Task: estimate the GGA-PBEsol result for intermetallic MgTl in Pm-3m, #221 (on the lattice of LiTl).
Answer: average DOS within approximately ±0.2 eV of the Fermi level 0.301 states/eV per atom and average Fermi velocity 16.77 10⁵ m/s

Task: estimate the r²SCAN result for intermetallic MnFeInGa in Pmmm, #47 (-3% biaxial strain in the (010) plane).
Answer: average DOS within approximately ±0.2 eV of the Fermi level 0.370 states/eV per atom, average Fermi velocity 6.481 10⁵ m/s, spin polarisation near the Fermi level -5.64 %, largest on-site spin moment 3.592 μ_B, total energy per atom referenced to zero strain 20.48 meV/atom and mean in-plane stress σ_∥ (positive = tensile) -7.521 GPa

Task: estimate the DFT-LDA result for Sc4IrPd3 in P4/mmm (remark: doubtful).
Answer: average DOS within approximately ±0.2 eV of the Fermi level 0.578 states/eV per atom

Q: What does HISS give for V5RhZn2 in P-4m2?
A: The average DOS within approximately ±0.2 eV of the Fermi level is 0.554 states/eV per atom.

Task: estimate the AM05 result for WCu3 in Pm-3m.
Answer: average DOS within approximately ±0.2 eV of the Fermi level 1.732 states/eV per atom, average Fermi velocity 1.912 10⁵ m/s, spin polarisation near the Fermi level -10.57 % and largest on-site spin moment 0.261 μ_B

Q: What does HSE give for ZrNbCSi in P-3m1, #164 (on the lattice of ZrNbCGe)?
A: The average DOS within approximately ±0.2 eV of the Fermi level is 0.290 states/eV per atom.

Task: estimate the rev-vdW-DF2 result for intermetallic SrMg2Sn2 in I4/mmm, #139.
Answer: average DOS within approximately ±0.2 eV of the Fermi level 0.349 states/eV per atom

Q: What does MS0 give for HgTe (mercury telluride) in P63/mmc, #194?
A: The average DOS within approximately ±0.2 eV of the Fermi level is 0.415 states/eV per atom and the average Fermi velocity is 7.425 10⁵ m/s.

Task: estimate the r²SCAN result for hafnium carbide (Hf2C) in P-31m, #162.
Answer: average DOS within approximately ±0.2 eV of the Fermi level 0.806 states/eV per atom

Q: What does HSEsol give for ZrPd2P2 in P-3m1?
A: The average DOS within approximately ±0.2 eV of the Fermi level is 0.508 states/eV per atom.

Q: What does optPBE-vdW give for intermetallic MgScPtZn in F-43m, #216?
A: The average DOS within approximately ±0.2 eV of the Fermi level is 0.559 states/eV per atom, the average Fermi velocity is 5.986 10⁵ m/s, the Voigt–Reuss–Hill shear modulus is 37.60 GPa, the Young's modulus (Voigt–Reuss–Hill average) is 99.73 GPa, the elastic stiffness c11 is 121.9 GPa and the elastic stiffness c12 is 82.55 GPa.

Q: What does r²SCAN give for lanthanum silver oxide (La2Ag2O5) in C2/m, #12 (at 2 GPa)?
A: The average DOS within approximately ±0.2 eV of the Fermi level is 0.263 states/eV per atom.